Calculations on Ba₂F₂ClI (P4mm, No. 99) (ε_[110] = -0.5%, uniaxial) with DFT-PBEsol yield a lowest q = 0 optical phonon frequency ν_opt (minus sign if imaginary) of 61.23 1/cm and a mean electronic dielectric constant ε_∞ of 3.366.